Simulation summary

Formula  Symmetry  Method  Magnetic moment [μB/atom]  measured
Fe5Si3  Pbam, no. 55  DFT-r2SCAN  0.0  Fe5Si3 (D8_8 (Mn5Si3 type), P63/mcm): saturation moment per atom = 0.606 μB (0 K)
K2NbBr6  I4/mmm, no. 139  r²SCAN+rVV10  0.1  -
V5Mo4Cr  P4/mmm, no. 123  DFT-r2SCAN  0.0  -
Sc3MnAl3Sn2  P-62m, no. 189  DFT-r2SCAN  0.0  -
Y2FeRuSi2  P-4m2, no. 115  DFT-r2SCAN  0.0  -
NaLi2US4  I-4m2, no. 119  DFT-r2SCAN  0.0  -
CsCdPuTe3  Cmcm, no. 63  r²SCAN+rVV10  0.8  -
Rb2GeVF6  Fm-3m, no. 225  r²SCAN+U  0.3  -